{"compound": "triclinic BaLi₂GeSSe₃", "space_group": "P1", "method": "r2SCAN", "E_f [eV per atom]": -1.38}
{"compound": "ZrIr7", "space_group": "Fm-3m", "method": "PBEsol", "E_f [eV per atom]": -0.35}
{"compound": "Hf4ZrS5Se5", "space_group": "P3m1", "method": "r2SCAN+rVV10+SOC", "remark": "doubtful: it includes the strain energy of another functional's geometry", "E_f [eV per atom]": -1.71}
{"compound": "cubic SnZn₃ intermetallic", "space_group": "Pm3̄m", "method": "r2SCAN", "E_f [eV per atom]": 0.20}
{"compound": "Ru6Ag6CuNi3", "space_group": "Fmm2", "method": "PBEsol", "E_f [eV per atom]": 0.40}
{"compound": "Y2Mo2C3", "space_group": "C2/m", "method": "PBEsol", "E_f [eV per atom]": -0.43}
{"compound": "cubic sodium lead cobalt hydride (NaPbCoH₆)", "space_group": "F4̄3m", "method": "SCAN", "E_f [eV per atom]": -0.06}
{"compound": "SrP", "space_group": "P63/mmc", "system": "started as NiAs type", "method": "LDA", "remark": "doubtful: it includes the strain energy of another functional's geometry", "E_f [eV per atom]": -0.62}
{"compound": "monoclinic lanthanum copper bismuth sulfide (LaCu₂BiS₄)", "space_group": "P2/m", "method": "PBEsol", "E_f [eV per atom]": -0.73}
{"compound": "tetragonal CrMnRh₄Al₂ intermetallic", "space_group": "P4/mmm", "method": "WC", "E_f [eV per atom]": -0.57}
{"compound": "VMoB2", "space_group": "Cc", "method": "BLYP", "remark": "doubtful: it includes the strain energy of another functional's geometry", "E_f [eV per atom]": -0.53}
{"compound": "orthorhombic TaNbCr₂Co₂ intermetallic", "space_group": "Imm2", "method": "PET-OMat-S (machine-learned potential)", "E_f [eV per atom]": -0.13}
{"compound": "trigonal RhCu₅ intermetallic", "space_group": "P3̄m1", "method": "rev-vdW-DF2", "remark": "doubtful: it includes the strain energy of another functional's geometry", "E_f [eV per atom]": 0.03}
{"compound": "monoclinic ordered GeSe₀.₇₅Te₀.₂₅", "space_group": "Pm", "method": "rev-vdW-DF2", "E_f [eV per atom]": -0.19}
{"compound": "ZrTaReMoS8", "space_group": "Pmm2", "method": "r2SCAN+D3(BJ)", "E_f [eV per atom]": -1.16}
{"compound": "TaRu2Ni3Al4", "space_group": "P4mm", "method": "r2SCAN", "E_f [eV per atom]": -0.63}
{"compound": "orthorhombic scandium indium sulfide (ScIn₂S₄)", "space_group": "Imma", "method": "PBEsol", "E_f [eV per atom]": -1.00}
{"compound": "monoclinic Au₂CuPd₇Sn₂ intermetallic", "space_group": "Cm", "method": "SCAN+rVV10", "remark": "doubtful: it includes the strain energy of another functional's geometry", "E_f [eV per atom]": -0.32}
{"compound": "Sc2Sb", "space_group": "P4/nmm", "method": "HSE06", "remark": "doubtful: it includes the strain energy of another functional's geometry", "E_f [eV per atom]": -0.90}
{"compound": "monoclinic titanium vanadium boride (TiVB₂)", "space_group": "P2₁/c", "method": "PBEsol", "E_f [eV per atom]": -0.87}
{"compound": "AgLiIn2Te4", "space_group": "I-4", "method": "HSE06", "remark": "doubtful: it includes the strain energy of another functional's geometry", "E_f [eV per atom]": -0.59}
{"compound": "SrBaBi", "space_group": "I4/mmm", "method": "optB88-vdW", "remark": "doubtful: it includes the strain energy of another functional's geometry", "E_f [eV per atom]": -0.84}
{"compound": "TiSn2NbSe8", "space_group": "P3m1", "method": "r2SCAN", "remark": "doubtful: it includes the strain energy of another functional's geometry", "E_f [eV per atom]": -0.74}
{"compound": "Ruddlesden–Popper K₃Cd₂F₇", "method": "r2SCAN", "E_f [eV per atom]": -2.73}
{"compound": "trigonal Pb₂Sn₄Se₅Te", "space_group": "P3m1", "method": "PET-OMAD-S (machine-learned potential)", "E_f [eV per atom]": -0.44}
{"compound": "hexagonal mercury selenide (HgSe)", "space_group": "P6₃/mmc", "method": "SevenNet-0 (machine-learned potential)", "E_f [eV per atom]": -0.14, "experiment": "HgSe (F-43m): formation enthalpy -10.35 kcal/mol (298 K)"}
{"compound": "FePdSe4", "space_group": "R-3", "method": "r2SCAN+rVV10", "remark": "doubtful: it includes the strain energy of another functional's geometry", "E_f [eV per atom]": -0.25}
{"compound": "Sc3TlO", "space_group": "Pm-3m", "method": "MS1", "E_f [eV per atom]": -1.50}
{"compound": "rhombohedral B₇PAs₂Sb₄", "space_group": "R3m", "method": "MS1", "remark": "doubtful: it includes the strain energy of another functional's geometry", "E_f [eV per atom]": 0.20}
{"compound": "rhombohedral gadolinium sodium sulfide (GdNaS₂)", "space_group": "R3̄m", "method": "PBEsol", "E_f [eV per atom]": -1.87}
{"compound": "tetragonal ordered Ba₀.₈Sr₀.₂O", "space_group": "I4/m", "method": "PBEsol", "E_f [eV per atom]": -2.63}
{"compound": "orthorhombic ordered Ba₀.₂₅Ca₀.₇₅Se", "space_group": "Cmmm", "method": "r2SCAN", "E_f [eV per atom]": -2.29}